With DFT-r2SCAN, we obtain for an In atom (bonded to 5 O; to 6 O without the defect; 2.71 Å from the defect) at an O vacancy (charge 0; the missing O was bonded to 4 In; nearest metals In at 1.9 Å, In at 2.2 Å, In at 2.3 Å, In at 2.7 Å and In at 3.9 Å) in amorphous In-Ga-Zn oxide (In:Ga:Zn = 4:1:1) (remark: not checked against measurements; a learned potential made the glass; with the core hole its sign may differ) an initial-state In 1s binding-energy shift (relative to its element's mean in the defect-free film) of -0.11 eV and an initial-state In 1s binding-energy shift (relative to the same atom without the defect) of 0.20 eV.
Calculations on an In atom (neighbours O at 2.08, 2.12, 2.25 and 2.27 Å; H at 1.75 Å; nearest metal Ga at 3.28 Å; 1.75 Å from the defect) at an O vacancy with one H 2.9 Å away (charge -1; as H on metal; the missing O was bonded to 1 In and 2 Ga; the metals nearest to the vacant site are Ga at 1.4 Å, Ga at 1.6 Å, In at 2.2 Å, Ga at 2.8 Å and Ga at 3.5 Å) in amorphous In-Ga-Zn oxide (In:Ga:Zn = 2:3:1) with DFT-r2SCAN (remark: not checked against measurements; a learned potential made the glass; metals trap two of the electrons, and in HSE06 such forms are almost never as stable as charge +1; without the cell's charged background, about 0.2 eV higher per unit of positive charge; with the core hole its sign may differ) yield an initial-state In 1s binding-energy shift (relative to its element's mean in the defect-free film) of 0.10 eV and an initial-state In 1s binding-energy shift (relative to the same atom without the defect) of -0.36 eV.
Calculations on an In atom (with a share of the trapped electrons; neighbours O at 2.09, 2.13 and 2.19 Å; nearest metal Zn at 2.59 Å; 1.83 Å from the defect) at an O vacancy (charge 0; the missing O was bonded to 2 In, 1 Ga and 1 Zn; nearest metals In at 1.8 Å, Zn at 1.9 Å, In at 2.3 Å, Zn at 3.2 Å and Ga at 3.2 Å) in a-InGaZnO (In:Ga:Zn = 1:3:2) with DFT-r2SCAN (remark: not checked against measurements; a learned potential made the glass; includes a lasting rearrangement of the glass; with the core hole its sign may differ) yield an initial-state In 1s binding-energy shift (relative to its element's mean in the defect-free film) of -0.04 eV and an initial-state In 1s binding-energy shift (relative to the same atom without the defect) of 0.27 eV.
With DFT-r2SCAN, we obtain for an In atom (bonded to 5 O; to 4 O without the defect; 2.99 Å from the defect) at interstitial H (charge -1; as a hydroxyl; nearest metals In at 2.6 Å, In at 2.6 Å, In at 3.0 Å, In at 3.0 Å and Ga at 3.2 Å) in amorphous ternary oxide containing indium and gallium in a mole ratio of 3 to 1 (remark: not checked against measurements; a learned potential made the glass; it may ionize in a larger cell; metals trap two of the electrons, and in HSE06 such forms are almost never as stable as charge +1; includes a lasting rearrangement of the glass; without the cell's charged background, about 0.2 eV higher per unit of positive charge; with the core hole its sign may differ) an initial-state In 1s binding-energy shift (relative to its element's mean in the defect-free film) of 0.47 eV and an initial-state In 1s binding-energy shift (relative to the same atom without the defect) of 0.22 eV.
Calculations on an In atom (with a share of the trapped electrons; neighbours O at 2.17, 2.20, 2.22, 2.24 and 2.32 Å; nearest metal In at 2.78 Å; 3.2 Å from the defect) at interstitial H (charge -1; as a hydroxyl; nearest metals In at 2.4 Å, Ga at 2.5 Å, In at 2.8 Å, In at 2.8 Å and In at 3.2 Å) in amorphous In-Ga-Zn oxide (In:Ga:Zn = 2:1:1) with DFT-r2SCAN (remark: not checked against measurements; a learned potential made the glass; it may ionize in a larger cell; metals trap two of the electrons, and in HSE06 such forms are almost never as stable as charge +1; includes a lasting rearrangement of the glass; without the cell's charged background, about 0.2 eV higher per unit of positive charge; with the core hole its sign may differ) yield an initial-state In 1s binding-energy shift (relative to its element's mean in the defect-free film) of -0.19 eV and an initial-state In 1s binding-energy shift (relative to the same atom without the defect) of 0.33 eV.
With DFT-r2SCAN, we obtain for an In atom (bonded to 5 O; 3.95 Å from the defect) at an O vacancy (charge +2; the missing O was bonded to 3 In; nearest metals In at 2.3 Å, In at 2.4 Å, In at 2.4 Å, In at 3.2 Å and In at 3.5 Å) in amorphous In-Zn oxide (In:Zn = 5:1) (remark: not checked against measurements; a learned potential made the glass; without the cell's charged background, about 0.2 eV higher per unit of positive charge; with the core hole its sign may differ) an initial-state In 1s binding-energy shift (relative to its element's mean in the defect-free film) of 0.20 eV and an initial-state In 1s binding-energy shift (relative to the same atom without the defect) of 0.22 eV.
Calculations on an In atom (bonded to 5 O; 3.87 Å from the defect) at interstitial H (charge -1; as H on metal; nearest metals In at 1.9 Å, In at 2.0 Å, In at 2.8 Å, In at 3.0 Å and In at 3.3 Å) in non-crystalline In2O3 with DFT-r2SCAN (remark: not checked against measurements; a learned potential made the glass; usually not the lowest form at this charge; without the cell's charged background, about 0.2 eV higher per unit of positive charge; with the core hole its sign may differ) yield an initial-state In 1s binding-energy shift (relative to its element's mean in the defect-free film) of 0.28 eV and an initial-state In 1s binding-energy shift (relative to the same atom without the defect) of -0.01 eV.
Calculations on an In atom (bonded to 5 O and 1 H; to 6 O without the defect; 2.36 Å from the defect) at an O vacancy holding two H (charge +2; as one H on metal and a hydroxyl; the missing O was bonded to 3 In and 1 Zn; nearest metals In at 2.0 Å, Zn at 2.3 Å, In at 2.4 Å, In at 2.8 Å and Zn at 2.8 Å) in amorphous In-Ga-Zn oxide (In:Ga:Zn = 2:1:3) with DFT-r2SCAN (remark: not checked against measurements; a learned potential made the glass; without the cell's charged background, about 0.2 eV higher per unit of positive charge; with the core hole its sign may differ) yield an initial-state In 1s binding-energy shift (relative to its element's mean in the defect-free film) of -0.16 eV and an initial-state In 1s binding-energy shift (relative to the same atom without the defect) of 0.25 eV.
With DFT-r2SCAN, we obtain for an In atom (with a share of the trapped electrons; neighbours O at 2.13, 2.13, 2.28 and 2.31 Å; nearest metal In at 2.91 Å; 1.91 Å from the defect) at an O vacancy with one H 3.4 Å away (charge -1; as H on metal; the missing O was bonded to 2 In, 1 Ga and 1 Zn; the metals nearest to the vacant site are In at 1.9 Å, In at 1.9 Å, In at 2.5 Å, Zn at 2.5 Å and Ga at 3.3 Å) in amorphous In-Ga-Zn oxide (In:Ga:Zn = 3:1:1) (remark: not checked against measurements; a learned potential made the glass; metals trap two of the electrons, and in HSE06 such forms are almost never as stable as charge +1; without the cell's charged background, about 0.2 eV higher per unit of positive charge; with the core hole its sign may differ) an initial-state In 1s binding-energy shift (relative to its element's mean in the defect-free film) of 0.36 eV and an initial-state In 1s binding-energy shift (relative to the same atom without the defect) of 0.66 eV.
With DFT-r2SCAN, we obtain for an In atom (bonded to 6 O; 3.46 Å from the defect) at an O vacancy holding one H (charge +1; as H on metal; the missing O was bonded to 3 In and 1 Zn; nearest metals Zn at 2.0 Å, In at 2.1 Å, In at 2.2 Å, In at 2.8 Å and In at 3.5 Å) in amorphous ternary oxide containing indium and zinc in a mole ratio of 2 to 1 (remark: not checked against measurements; a learned potential made the glass; without the cell's charged background, about 0.2 eV higher per unit of positive charge; with the core hole its sign may differ) an initial-state In 1s binding-energy shift (relative to its element's mean in the defect-free film) of 0.12 eV and an initial-state In 1s binding-energy shift (relative to the same atom without the defect) of 0.03 eV.
Calculations on an In atom (bonded to 5 O; to 6 O without the defect; 2.59 Å from the defect) at an O vacancy (charge 0; the missing O was bonded to 3 In and 1 Ga; nearest metals Ga at 1.6 Å, In at 2.1 Å, In at 2.6 Å, In at 2.6 Å and Ga at 3.6 Å) in amorphous ternary oxide containing indium and gallium in a mole ratio of 1 to 1 with DFT-r2SCAN (remark: not checked against measurements; a learned potential made the glass; with the core hole its sign may differ) yield an initial-state In 1s binding-energy shift (relative to its element's mean in the defect-free film) of 0.49 eV and an initial-state In 1s binding-energy shift (relative to the same atom without the defect) of 0.26 eV.
Calculations on an In atom (bonded to 5 O; 3.81 Å from the defect) at an O vacancy (charge +2; the missing O was bonded to 1 In and 2 Ga; nearest metals Ga at 2.0 Å, Ga at 2.1 Å, In at 2.2 Å, Ga at 3.3 Å and Ga at 3.5 Å) in amorphous ternary oxide containing indium and gallium in a mole ratio of 1 to 2 with DFT-r2SCAN (remark: not checked against measurements; a learned potential made the glass; without the cell's charged background, about 0.2 eV higher per unit of positive charge; with the core hole its sign may differ) yield an initial-state In 1s binding-energy shift (relative to its element's mean in the defect-free film) of -0.17 eV and an initial-state In 1s binding-energy shift (relative to the same atom without the defect) of 0.01 eV.
Calculations on an In atom (with a share of the trapped electrons; neighbours O at 2.11, 2.14, 2.20 and 2.38 Å; nearest metal Ga at 2.75 Å; 5.27 Å from the defect) at interstitial H (charge -1; as a hydroxyl; nearest metals Zn at 2.4 Å, Zn at 2.4 Å, Zn at 2.4 Å, Ga at 2.6 Å and In at 2.7 Å) in a-InGaZnO (In:Ga:Zn = 5:1:6) with DFT-r2SCAN (remark: not checked against measurements; a learned potential made the glass; it may ionize in a larger cell; metals trap two of the electrons, and in HSE06 such forms are almost never as stable as charge +1; includes a lasting rearrangement of the glass; without the cell's charged background, about 0.2 eV higher per unit of positive charge; with the core hole its sign may differ) yield an initial-state In 1s binding-energy shift (relative to its element's mean in the defect-free film) of 0.15 eV and an initial-state In 1s binding-energy shift (relative to the same atom without the defect) of 0.04 eV.
Calculations on an In atom (bonded to 5 O; 3.31 Å from the defect) at an O vacancy (charge +2; the missing O was bonded to 1 In and 3 Zn; nearest metals Zn at 2.0 Å, Zn at 2.2 Å, Zn at 2.5 Å, In at 2.6 Å and In at 3.3 Å) in amorphous In-Zn oxide (In:Zn = 1:5) with DFT-r2SCAN (remark: not checked against measurements; a learned potential made the glass; without the cell's charged background, about 0.2 eV higher per unit of positive charge; with the core hole its sign may differ) yield an initial-state In 1s binding-energy shift (relative to its element's mean in the defect-free film) of 0.21 eV and an initial-state In 1s binding-energy shift (relative to the same atom without the defect) of 0.14 eV.
With DFT-r2SCAN, we obtain for an In atom (bonded to 5 O; 3.73 Å from the defect) at an O vacancy holding two H (charge 0; as two H on metals; the missing O was bonded to 2 In and 2 Zn; nearest metals In at 2.0 Å, Zn at 2.0 Å, Zn at 2.2 Å, In at 2.7 Å and Ga at 3.3 Å) in a-InGaZnO4 cooled at a rate of 3 × 10¹² K/s (remark: not checked against measurements; a learned potential made the glass; with the core hole its sign may differ) an initial-state In 1s binding-energy shift (relative to its element's mean in the defect-free film) of -0.03 eV and an initial-state In 1s binding-energy shift (relative to the same atom without the defect) of 0.18 eV.
Calculations on an In atom (with a share of the trapped electrons; neighbours O at 2.09, 2.16, 2.33 and 2.50 Å; nearest metal In at 2.88 Å; 5.89 Å from the defect) at interstitial H (charge -1; as a hydroxyl; nearest metals In at 2.4 Å, In at 2.7 Å, In at 2.8 Å, Ga at 2.9 Å and In at 3.4 Å) in a-InGaZnO (In:Ga:Zn = 10:1:1) with DFT-r2SCAN (remark: not checked against measurements; a learned potential made the glass; the structure isn't a minimum in HSE06; it may ionize in a larger cell; metals trap two of the electrons, and in HSE06 such forms are almost never as stable as charge +1; includes a lasting rearrangement of the glass; without the cell's charged background, about 0.2 eV higher per unit of positive charge; with the core hole its sign may differ) yield an initial-state In 1s binding-energy shift (relative to its element's mean in the defect-free film) of 0.10 eV and an initial-state In 1s binding-energy shift (relative to the same atom without the defect) of 0.10 eV.
Calculations on an In atom (bonded to 5 O; 3.77 Å from the defect) at an O vacancy (charge +2; the missing O was bonded to 1 In, 1 Ga and 2 Zn; nearest metals Ga at 2.3 Å, Zn at 2.3 Å, Zn at 2.5 Å, In at 2.6 Å and Zn at 3.1 Å) in a-InGaZnO (In:Ga:Zn = 3:2:1) with DFT-r2SCAN (remark: not checked against measurements; a learned potential made the glass; without the cell's charged background, about 0.2 eV higher per unit of positive charge; with the core hole its sign may differ) yield an initial-state In 1s binding-energy shift (relative to its element's mean in the defect-free film) of 0.46 eV and an initial-state In 1s binding-energy shift (relative to the same atom without the defect) of 0.40 eV.
With DFT-r2SCAN, we obtain for an In atom (with a share of the trapped electrons; neighbours O at 2.12, 2.13, 2.14 and 2.29 Å; nearest metal Ga at 2.64 Å; 1.69 Å from the defect) at an O vacancy (charge 0; the missing O was bonded to 2 In, 1 Ga and 1 Zn; nearest metals In at 1.7 Å, Ga at 1.8 Å, In at 2.7 Å, Zn at 2.7 Å and Ga at 3.6 Å) in amorphous In-Ga-Zn oxide (In:Ga:Zn = 3:1:2) (remark: not checked against measurements; a learned potential made the glass; with the core hole its sign may differ) an initial-state In 1s binding-energy shift (relative to its element's mean in the defect-free film) of -0.21 eV and an initial-state In 1s binding-energy shift (relative to the same atom without the defect) of 0.05 eV.
With DFT-r2SCAN, we obtain for an In atom (bonded to 4 O and 1 H; to 5 O without the defect; 1.87 Å from the defect) at an O vacancy holding two H (charge 0; as two H on metals; the missing O was bonded to 3 In and 1 Zn; nearest metals In at 1.7 Å, Zn at 2.3 Å, In at 2.4 Å, In at 2.7 Å and In at 3.6 Å) in amorphous ternary oxide containing indium and zinc in a mole ratio of 1 to 3 (remark: not checked against measurements; a learned potential made the glass; with the core hole its sign may differ) an initial-state In 1s binding-energy shift (relative to its element's mean in the defect-free film) of 0.25 eV and an initial-state In 1s binding-energy shift (relative to the same atom without the defect) of 0.19 eV.
With DFT-r2SCAN, we obtain for an In atom (bonded to 5 O; to 4 O without the defect; 3.46 Å from the defect) at interstitial H (charge +1; as a hydroxyl; nearest metals Zn at 2.3 Å, Zn at 2.4 Å, Zn at 2.5 Å, In at 2.6 Å and Zn at 2.7 Å) in amorphous ternary oxide containing indium and zinc in a mole ratio of 1 to 2 (remark: not checked against measurements; a learned potential made the glass; includes a lasting rearrangement of the glass; without the cell's charged background, about 0.2 eV higher per unit of positive charge; with the core hole its sign may differ) an initial-state In 1s binding-energy shift (relative to its element's mean in the defect-free film) of 0.03 eV and an initial-state In 1s binding-energy shift (relative to the same atom without the defect) of -0.13 eV.
Calculations on an In atom (bonded to 6 O; 3.99 Å from the defect) at an O vacancy holding two H (charge +2; as one H on metal and a hydroxyl; the missing O was bonded to 2 In, 1 Ga and 1 Zn; nearest metals Zn at 2.0 Å, In at 2.2 Å, In at 2.3 Å, Ga at 2.5 Å and In at 3.4 Å) in a-InGaZnO (In:Ga:Zn = 1:2:1) with DFT-r2SCAN (remark: not checked against measurements; a learned potential made the glass; without the cell's charged background, about 0.2 eV higher per unit of positive charge; with the core hole its sign may differ) yield an initial-state In 1s binding-energy shift (relative to its element's mean in the defect-free film) of 0.07 eV and an initial-state In 1s binding-energy shift (relative to the same atom without the defect) of 0.41 eV.
With DFT-r2SCAN, we obtain for an In atom (bonded to 5 O and 1 H; to 6 O without the defect; 2.02 Å from the defect) at an O vacancy holding one H (charge +1; as H on metal; the missing O was bonded to 3 In and 1 Ga; nearest metals In at 2.2 Å, In at 2.2 Å, In at 2.2 Å, Ga at 2.3 Å and Ga at 4.0 Å) in amorphous ternary oxide containing indium and gallium in a mole ratio of 2 to 1 (remark: not checked against measurements; a learned potential made the glass; without the cell's charged background, about 0.2 eV higher per unit of positive charge; with the core hole its sign may differ) an initial-state In 1s binding-energy shift (relative to its element's mean in the defect-free film) of 0.45 eV and an initial-state In 1s binding-energy shift (relative to the same atom without the defect) of 0.39 eV.
With DFT-r2SCAN, we obtain for an In atom (neighbours O at 2.11, 2.12, 2.15 and 2.15 Å; H at 1.88 Å; nearest metal In at 3.19 Å; 1.88 Å from the defect) at interstitial H (charge -1; as H on metal; nearest metals In at 1.9 Å, In at 2.0 Å, In at 2.6 Å, In at 3.2 Å and In at 3.5 Å) in amorphous ternary oxide containing indium and zinc in a mole ratio of 1 to 1 (remark: not checked against measurements; a learned potential made the glass; usually not the lowest form at this charge; without the cell's charged background, about 0.2 eV higher per unit of positive charge; with the core hole its sign may differ) an initial-state In 1s binding-energy shift (relative to its element's mean in the defect-free film) of 0.05 eV and an initial-state In 1s binding-energy shift (relative to the same atom without the defect) of -0.36 eV.
Calculations on an In atom (bonded to 6 O; 2.90 Å from the defect) at an O vacancy holding two H (charge +2; as one H on metal and a hydroxyl; the missing O was bonded to 2 In and 2 Zn; nearest metals Zn at 1.9 Å, In at 2.2 Å, In at 2.5 Å, Zn at 2.6 Å and Ga at 3.3 Å) in amorphous In-Ga-Zn oxide (In:Ga:Zn = 1:1:2) with DFT-r2SCAN (remark: not checked against measurements; a learned potential made the glass; without the cell's charged background, about 0.2 eV higher per unit of positive charge; with the core hole its sign may differ) yield an initial-state In 1s binding-energy shift (relative to its element's mean in the defect-free film) of -0.19 eV and an initial-state In 1s binding-energy shift (relative to the same atom without the defect) of 0.38 eV.